Computed values

Ta_Ti in Ti4AlSi3 in I4/mmm, tetragonal (dopant: Ta, 6.25%) was studied in PBE, where its DOS near EF (about ±0.4 eV) equals 0.624 states/eV per atom.
Within PBE+D3, Al2Au in I4/mcm, tetragonal is found to have a DOS near EF (about ±0.4 eV) of 0.335 states/eV per atom.
Within r²SCAN, TiMo5Co4Si6 in Amm2, orthorhombic is found to have a DOS near EF (about ±0.4 eV) of 0.560 states/eV per atom and an alloy formation enthalpy from the Cmcm parent compounds Ti3Co2Si3 and Mo3Co2Si3 of -31.14 meV/atom.
A sheet of Nb3SnSe2S6 was studied in PBEsol, where its DOS near EF (about ±0.4 eV) equals 0.448 states/eV per atom.